Simulation summary

Formula, Space group, System, Method, Remark, Result
In2ScP2As, No. 187, -, DFT-LDA, -, density of states within about 0.2 eV of the Fermi level 0.140 states/eV per atom
MnFeCo intermetallic, No. 107, -, DFT (PBE), -, net magnetic moment 2.06 μB per atom
Sb2SeTe2, -, "2D sheet, biaxial strain ε_∥ = +0.75%", DFT (PBE), doubtful, ionization potential 5.48 eV
hafnium zirconium nitride (HfZrN2), No. 187, "(0001) biaxial strain, ε_∥ = +1.6%, ε_⊥ = 0", DFT (PBE), doubtful, mean Fermi velocity 4.695 10⁵ m/s
NbZn2AsO7, No. 12, -, SevenNet-l3i5 (machine-learned potential), without LO-TO splitting, highest zone-center phonon frequency 884 cm⁻¹
strontium zirconium titanium oxide (Sr2ZrTiO6), No. 123, -, HSE06 hybrid DFT, -, theoretical band gap 3.24 eV
Mg2Pb2S3Se, No. 156, -, PET-OMat-S (machine-learned potential), without LO-TO splitting, highest zone-center phonon frequency 333 cm⁻¹
lead zirconium titanium oxide (Pb2ZrTiO6), No. 25, "(001) biaxial strain, ε_∥ = +4.5%, ε_⊥ = 0", DFT (PBEsol), "doubtful: the cells may differ in a second way, such as a distortion that only some of them made, so their differences needn't come from the stated change", mean electron effective mass 0.38 electron masses
AlOCl, -, 2D sheet, MACE-MPA-0 (machine-learned potential), -, mean in-plane Young's modulus of the sheet 141.3 N/m
AlB3N4, No. 25, at a pressure of 4.5 GPa, PBE+D3(BJ), -, volume 9.0 Å³ per atom
Ta4Si3Ge, No. 47, -, PET-OMAD-S (machine-learned potential), -, shear modulus (Hill average) 68.30 GPa; Young's modulus (Hill average) 182.0 GPa
TaW4 intermetallic, No. 69, -, PET-OMat-S (machine-learned potential), without LO-TO splitting, highest zone-center phonon frequency 205 cm⁻¹